PBEsol ΔSCF on r2SCAN+rVV10 geometries gives a C atom (bonded to 3 H and N; one of 4 alike) of intact adsorbed Hf(NEtMe)4 on clean m-HfO2(-111) (coverage 0.76 per nm²) (remark: not checked against measurements) a C 1s CLS referenced to C bonded to 3 H and N in free Hf(NMeEt)4, average of 4 like atoms of -0.70 eV.